At the r2SCAN+rVV10 level, a short-circuited TiN(111)/Al₀.₆₇Sc₀.₃₃N(0001)/TiN(111) capacitor with a wurtzite film and Ti-terminated electrodes (8 cation planes thick, ordered alloy with zigzag chains of the rarer cation, rock-salt TiN strained to fit the film, single domain, with Al in place of the metal of the electrode's first plane at its top interface, polarized away from the top interface, at the interface that the polarization points toward) (remark: not checked against measurements; the electrode is strained by up to 5.6%; an interface reacted) shows a density of atomic contacts across the interface between film-side Sc and electrode-side Ti of 25.3 per nm², a shortest contact distance between film Sc and electrode Ti atoms of 2.78 Å, an average Sc–Ti contact length (Sc in the film, Ti in the electrode) of 3.67 Å, a density of atomic contacts across the interface between film-side Al and electrode-side Ti of 21.7 per nm², a shortest contact distance between film Al and electrode Ti atoms of 2.96 Å and an average Al–Ti contact length (Al in the film, Ti in the electrode) of 3.00 Å. At the r2SCAN+rVV10 level, a shorted capacitor of wurtzite Al0.67Sc0.33N (0001) on Pt(111) and under Ti(0001) (8 cation planes thick, ordered alloy with zigzag chains of the rarer cation, fcc Pt and hcp Ti strained to fit the film, single domain, polarized toward the top interface, at the interface that the polarization points toward) (remark: not checked against measurements; an electrode reconstructed; an interface reacted) shows a density of atomic contacts across the interface between film-side Sc and electrode-side Ti of 25.3 per nm², a shortest contact distance between film Sc and electrode Ti atoms of 2.92 Å and an average Sc–Ti contact length (Sc in the film, Ti in the electrode) of 3.23 Å.